Crystal & System & Theory & Remark & Unrelaxed (vertical) level for charge -1→-2, measured up from the VBM of monoclinic HfO$_{2}$ [eV] & E(q = -2, geometry of q = -1) − E(q = -2, relaxed geometry) [eV] & Unrelaxed (vertical) level for charge -2→-1, measured up from the VBM of monoclinic HfO$_{2}$ [eV] & E(q = -1, geometry of q = -2) − E(q = -1, relaxed geometry) [eV] & 1D configuration coordinate offset ΔQ, charge states -1/-2 [amu^½ Å] \\
\hline
an O vacancy near the interface of monoclinic HfO2(001) on amorphous SiO2 & 5.9 Å into the monoclinic HfO2 from interface 1, at a site bonded to 3 Hf & HSE06 & one site in one model; this method missed its lab check & 6.21 & 0.65 & 4.74 & 0.82 & 4.5 \\